We ran RPBE on Hf4WC5 (space group Immm) and found that its electronic density of states near the Fermi level (within about 0.4 eV) is 0.254 states/eV per atom.